Simulation summary

At the r²SCAN+SOC level, an In-for-Sn substitution in Sc₃Pd₂NiSn₃ (space group #157) (1/9 substitution) shows a density of states within about 0.4 eV of the Fermi level of 0.339 states/eV per atom.
At the r2SCAN level, the V₃Mo₂Rh (110) surface (space group #123) (6.4 Å slab) shows a work function of 4.71 eV.
According to vdW-DF-C09, MoWVSe₆ (space group #8) (remark: doubtful: it includes the strain energy of another functional's geometry) has an energy of mixing from Mo2VSe6 and W2VSe6 in the Cm structure of -2.128 meV/atom.
According to r2SCAN, MgNi₅P₂ (space group #71) has a density of states within about 0.2 eV of the Fermi level of 0.572 states/eV per atom.
According to r²SCAN+D3(BJ), InSbS₃ (space group #12) has an energy of formation of -0.53 eV/atom.
According to SOGGA, a Cs-for-Rb substitution in RbH₃O₂ (space group #36) (1/6 substitution) (remark: doubtful: it includes the strain energy of another functional's geometry) has a substitution energy of 0.04 eV.
At the HSE12s level, the ScTiIr (001) surface (space group #62) (7.7 Å slab) shows a calculated band gap of 0.00 eV.
At the PBEsol level, Mn substituting for Pt in CoPt3 (space group Pm-3m) (1 in 24) shows a density of states within about 0.4 eV of the Fermi level of 1.308 states/eV per atom, a spin polarisation near the Fermi level of -38.54 %, a net spin moment of the cell of 25.14 μB and a largest spin moment on one atom of 3.315 μB.